First-principles data

Crystal, System, Theory, Remark, Isotropic hyperfine constant a(²⁹Si) [MHz], ²⁹Si anisotropic hyperfine parameter b (with A∥ = a + 2b) [MHz]
c-silicon, "Fe(Si), charge +1, spin 3/2, about Cs symmetry, nucleus: Si with 4 Si at 2.32 to 2.36 Å, 3.95 Å from the atom with the most spin, mean of 2 alike", DD-PBE0 on HSE06 geometries, not fully relaxed; may be spin-contaminated; not a gapped ground state in this method; sensitive to the k-mesh; the isotropic part lacks core polarization, -3.37, -0.76
4H-silicon carbide, "N(i)–N(i) complex, 4H polytype, charge -1, spin 1/2, about C1 symmetry, nucleus: Si with 4 C at 1.85 to 1.90 Å, 2.52 Å from the atom with the most spin", DD-PBE0 on HSE06 geometries, this charge is never the stable one; the isotropic part lacks core polarization, -127, -11.8